DFT results

HSE06 with independent particles, at long wavelengths run on chalcopyrite BeSiN2 (space group I-42d), wavelength: 589 finished: long-wave refractive index by independent particles on HSE06's bands = 2.01, long-wave birefringence by independent particles on HSE06's bands = 0.000
HSE06 with independent particles, at long wavelengths run on Sr₃SiO₅ (space group P4/ncc), wavelength: 405 finished: long-wave refractive index by independent particles on HSE06's bands = 1.73, long-wave birefringence by independent particles on HSE06's bands = 0.005; vs expt.: refractive index = 1.785 (at 589 nm, least principal value)
HSE06 with independent particles, at long wavelengths run on LiCuO₂ (space group C2/m), wavelength: 589 finished: long-wave refractive index by independent particles on HSE06's bands = 2.33, long-wave birefringence by independent particles on HSE06's bands = 1.002